Computed values

| formula | case | functional | remark | E_seg at the most favorable segregation site, relative to a substitutional site in bulk Cu (negative if bound) [eV] |
|---|---|---|---|---|
| Ru at the Σ27 (115)[1-10] symmetric tilt grain boundary in fcc Cu | one solute atom per 1.00 nm² | RPBE | the same calculation in r2SCAN missed its lab check | -0.09 |